Simulation summary

## CsLaGe2O6 (P4/mmm)
DFT-LDA results
density of electronic states g(E) within roughly 0.2 eV on either side of the Fermi level: 0.137 states/eV per atom

## Cr₂Ir (Fd3̄m, no. 227)
TM results
density of electronic states g(E) within roughly 0.2 eV on either side of the Fermi level: 0.734 states/eV per atom

## MgPt2 (Fd-3m), on the lattice of MgNi2
SCAN+rVV10 results
density of electronic states g(E) within roughly 0.2 eV on either side of the Fermi level: 0.610 states/eV per atom

## Pd₃Sn (Fm3̄m, no. 225)
HSEsol results
density of electronic states g(E) within roughly 0.2 eV on either side of the Fermi level: 0.311 states/eV per atom
mean carrier speed at the Fermi energy: 11.23 10⁵ m/s

## SrMg₂Hg₂ (I4/mmm, no. 139)
HSE06 hybrid DFT results
density of electronic states g(E) within roughly 0.2 eV on either side of the Fermi level: 0.489 states/eV per atom
elastic modulus C11: 30.56 GPa
elastic modulus C12: 42.84 GPa
elastic modulus C13: 33.60 GPa
elastic modulus C33: 59.67 GPa
elastic modulus C44: 23.61 GPa

## ZrSnSe₄ (P2/m, no. 10)
optPBE-vdW results
density of electronic states g(E) within roughly 0.2 eV on either side of the Fermi level: 0.265 states/eV per atom

## Co3Ni (P-6m2)
mTASK results
density of electronic states g(E) within roughly 0.2 eV on either side of the Fermi level: 0.665 states/eV per atom
mean carrier speed at the Fermi energy: 4.250 10⁵ m/s
spin polarization near the Fermi level: -66.94 %
maximum atom-resolved spin moment: 1.916 Bohr magnetons

## YRh₂P₂ (P4/nmm, no. 129)
WC results
density of electronic states g(E) within roughly 0.2 eV on either side of the Fermi level: 0.506 states/eV per atom

## Y₃Au₂Mg₃ (P6̄2m, no. 189), fixed Y₃Au₂Ag₃ cell
r2SCAN meta-GGA results
density of electronic states g(E) within roughly 0.2 eV on either side of the Fermi level: 0.891 states/eV per atom

## BaSrMgGa₂Bi₄ (Cm, no. 8)
mBEEF results
remark: doubtful
density of electronic states g(E) within roughly 0.2 eV on either side of the Fermi level: 0.213 states/eV per atom

## Re₃S₅Se (P3m1, no. 156)
DFT-LDA results
density of electronic states g(E) within roughly 0.2 eV on either side of the Fermi level: 0.980 states/eV per atom

## Au₃TaTe₄ (P4̄2m, no. 111)
MN15-L results
density of electronic states g(E) within roughly 0.2 eV on either side of the Fermi level: 0.072 states/eV per atom

## PuAl3 (Pm-3m)
r2SCAN meta-GGA results
remark: not the ground state
density of electronic states g(E) within roughly 0.2 eV on either side of the Fermi level: 1.266 states/eV per atom
mean carrier speed at the Fermi energy: 2.439 10⁵ m/s
spin polarization near the Fermi level: 68.51 %
maximum atom-resolved spin moment: 4.843 Bohr magnetons

## NbV₃ (P4/nmm, no. 129), fixed HfV₃ cell
HISS+SOC results
remark: doubtful: it relaxed to a cell whose proportions differ from the given one's by over 8%
density of electronic states g(E) within roughly 0.2 eV on either side of the Fermi level: 1.006 states/eV per atom

## SrAu₄Bi₄ (I4/m, no. 87)
DFT (PBEsol) results
density of electronic states g(E) within roughly 0.2 eV on either side of the Fermi level: 0.323 states/eV per atom
G_Hill: 11.75 GPa
Young's modulus (Voigt–Reuss–Hill average): 32.87 GPa
elastic modulus C11: 63.36 GPa
elastic modulus C12: 40.67 GPa
elastic modulus C13: 50.10 GPa

## B1 InP
WC results
density of electronic states g(E) within roughly 0.2 eV on either side of the Fermi level: 0.548 states/eV per atom
mean carrier speed at the Fermi energy: 7.390 10⁵ m/s

## ZrMoWN₃ (Imm2, no. 44)
AM05 results
density of electronic states g(E) within roughly 0.2 eV on either side of the Fermi level: 0.494 states/eV per atom

## Rh₅Al₃ (Cmmm, no. 65), -1% (010) biaxial strain
r2SCAN meta-GGA results
density of electronic states g(E) within roughly 0.2 eV on either side of the Fermi level: 0.528 states/eV per atom
E(ε) − E(0): 3.398 meV atom⁻¹
average in-plane stress (tensile positive): -4.103 GPa

## YMnSb2 (P4/nmm)
AM05 results
density of electronic states g(E) within roughly 0.2 eV on either side of the Fermi level: 0.863 states/eV per atom
maximum atom-resolved spin moment: 3.290 Bohr magnetons

## VCr7 (I4/mmm), at 6 GPa
TM results
density of electronic states g(E) within roughly 0.2 eV on either side of the Fermi level: 0.572 states/eV per atom

## VNi2Al (P4/mmm), +2% biaxial strain in the (001) plane
HSE06 hybrid DFT results
density of electronic states g(E) within roughly 0.2 eV on either side of the Fermi level: 0.608 states/eV per atom
mean carrier speed at the Fermi energy: 4.207 10⁵ m/s
E(ε) − E(0): 3.096 meV atom⁻¹
average in-plane stress (tensile positive): 1.584 GPa

## HfPdAg (I4mm, no. 107), uniaxial strain ∥ [110]: +1%, transverse dimensions constant
vdW-DF2 results
density of electronic states g(E) within roughly 0.2 eV on either side of the Fermi level: 0.464 states/eV per atom
mean carrier speed at the Fermi energy: 4.761 10⁵ m/s
E(ε) − E(0): 1.353 meV atom⁻¹
applied uniaxial stress (σ > 0 for tension): 2.127 GPa

## In₄AlNSb₄ (R3m, no. 160)
r²SCAN+SOC results
density of electronic states g(E) within roughly 0.2 eV on either side of the Fermi level: 0.136 states/eV per atom

## RuNiCu (Imm2), +1.6% uniaxial strain along [010]
TPSS results
density of electronic states g(E) within roughly 0.2 eV on either side of the Fermi level: 1.505 states/eV per atom
mean carrier speed at the Fermi energy: 2.054 10⁵ m/s